At the r2SCAN level, AuMg₅(101̄0) surface (R32) (slab thickness = 6.2 Å) (remark: doubtful: it includes the strain energy of another functional's geometry) shows a γ_surf of 0.77 J/m^2.
According to PET-OMat-S+D3(BJ) (machine-learned potential), HgCdSSe(112̄0) surface (R3m) (slab thickness = 8.5 Å) has a γ_surf of 0.38 J/m^2.